DFT results

Cu3VSe2S2 (space group Cmm2, orthorhombic) by DFT-r2SCAN → energy of mixing from Cu3VSe4 and Cu3VS4 in the P-43m structure -2.27 meV/atom
ordered BaCd0.5Zn0.5OS (11-20) (space group P3m1, trigonal), 6.1 Å thick film by r2SCAN+rVV10 → ionization potential 4.70 eV
ordered AgSn1.5Si0.5As3 (space group P1, triclinic) by DFT-PBEsol → mean distance from Si to its 4 nearest neighbours 2.400 Å
Ra2Sn (111) (space group Fm-3m, cubic), 4.9 Å thick film by DFT-HSE06 → mean distance to the nearest neighbour 3.775 Å, distance between the film's outermost nuclei 2.648 Å, shortest distance between two atoms 3.775 Å
MgLa3In12 (space group P4/mmm, tetragonal) by SG4 → density of states within about 0.4 eV of the Fermi level 0.453 states/eV per atom
ScHfZr5Ti (space group Amm2, orthorhombic) by DFT-PBEsol → density of states within about 0.4 eV of the Fermi level 1.057 states/eV per atom, energy of mixing from ScHfZr6 and ScHfTi6 in the Amm2 structure 14.98 meV/atom
ordered Ta0.8Nb0.2Ir (space group P4/mmm, tetragonal) by vdW-DF-cx (remark: doubtful: it includes the strain energy of another functional's geometry) → formation energy -0.58 eV/atom
FeCo2Pt3Ni2 (space group P4mm), (110) surface, 9.4 Å film by r2SCAN+rVV10 (remark: doubtful: it includes the strain energy of another functional's geometry) → surface energy 2.55 J/m2
Mo2Ir3Pt3 (space group Pm, monoclinic) by DFT-HSE06 (remark: doubtful: it includes the strain energy of another functional's geometry) → formation energy -0.25 eV/atom
GeBi4Te7 (space group P-3m1, trigonal), Sr incorporated on the Bi sublattice (site 2 of 2), 1 in every 16 substituted by r2SCAN+rVV10 → lattice constant a 4.361 Å, lattice constant c 24.31 Å, mean distance from the doped site to its 6 nearest neighbours 3.241 Å, change in volume per atom -0.384 %
VSn2S6 (space group R-3) by r2SCAN+D3(BJ) → formation energy -0.67 eV/atom
La2Pd5Pt7Sb2 (space group Fmm2, orthorhombic) by PET-MAD-S 1.6 (machine-learned potential) → volume 17.6 Å³/atom
Ir2Rh (10-11) (space group P-3m1, trigonal), 11.0 Å thick film by r2SCAN+SOC → computed band gap 0.00 eV
CrMoFe (space group Cmmm, orthorhombic) by DFT-r2SCAN (remark: doubtful) → density of states within about 0.4 eV of the Fermi level 0.639 states/eV per atom, spin polarisation near the Fermi level 13.10 %, largest spin moment on one atom 2.877 μB
ordered Rb0.5Na0.5MgBi (space group P4mm, tetragonal), neutral Mg monovacancy, relative to the pure elements, supercell of 24 atoms by mBEEF (remark: doubtful: it includes the strain energy of another functional's geometry) → formation energy 1.95 eV
Ni5Si (10-10) (space group P-62m, hexagonal), 14.7 Å thick film by DFT-HSE06 → work function 4.37 eV
LaNbSi3 (space group P63/mmc) by DFT-PBEsol → formation energy -0.70 eV/atom
ScAl5N6 (space group P3m1) by DFT-HSE06 → computed widest gap near the Fermi level 4.345 eV, computed gap between filled and empty levels 4.345 eV
CoTi2Se4, (110)-oriented slab, film thickness ~10 Å by DFT-r2SCAN → magnetic moment 0.21 μB/atom
Sc4SiPS2, (100) film, about 10 Å thick by DFT-HSE06 (remark: doubtful) → density of states within about 0.2 eV of the Fermi level 0.213 states/eV per atom
antiperovskite MgCo3C (space group Pm-3m, cubic), Cu incorporated on the Mg sublattice, dopant: Cu, 7.14% by DFT-PBEsol → density of states within about 0.4 eV of the Fermi level 0.955 states/eV per atom, spin polarisation near the Fermi level -29.35 %, net spin moment of the cell 15.02 μB, largest spin moment on one atom 0.467 μB
SrRhGe3 (100) (space group I4mm, tetragonal), 6.6 Å thick film by DFT-HSE06 → computed band gap 0.00 eV
Ta5NbSi4 (space group P4/m) by DFT-r2SCAN → formation energy -0.60 eV/atom
Y2ScAs2 (space group P4/mbm, tetragonal), neutral Sc monovacancy, 30-atom host supercell by r2SCAN+SOC → density of states within about 0.4 eV of the Fermi level 0.621 states/eV per atom
CaSc2Pd2 (space group P4/mbm, tetragonal) by PET-MAD-S 1.6 (machine-learned potential) (remark: without LO-TO splitting) → highest zone-center phonon 234 cm-1
ordered Hf0.5Zr0.5S0.75Se1.25 (space group P1, triclinic), As incorporated on the Se sublattice (site 4 of 5), 1 in every 10 substituted by rVV10 → substitution energy 1.92 eV
SnTeS4 (space group C2/m, monoclinic), isolated sheet, number of layers: 1 by HSE06+D3 → computed smallest direct gap 1.680 eV
InSn3Bi (space group P21/m), (010) surface, 8.0 Å film by DFT (LDA) (remark: doubtful: the cells may differ in a second way, such as a distortion that only some of them made, so their differences needn't come from the stated change) → density of states within about 0.2 eV of the Fermi level 0.383 states/eV per atom
UPtGa (space group P-62m, hexagonal) by DFT-PBEsol → lattice constant a 6.898 Å, lattice constant c 4.091 Å, density 14.86 g/cm³, mean distance to the nearest neighbour 2.733 Å, mean distance from Pt to its 9 nearest neighbours 2.795 Å [measured: a = 7.063 Å (Fe2P type)]
HfRu3C (space group Pm-3m), Zr substituting for Hf, 1 in 8 by DFT-r2SCAN → density of states within about 0.4 eV of the Fermi level 0.300 states/eV per atom
Cu2ZrS3 (100) (space group C2/m, monoclinic), 9.1 Å thick film by DFT-PBEsol → electron affinity 4.24 eV
Ru2CoCu4Al (space group R3m, rhombohedral), Pb incorporated on the Al sublattice, 1 in every 4 substituted by DFT (LDA) (remark: doubtful: it includes the strain energy of another functional's geometry) → substitution energy 2.50 eV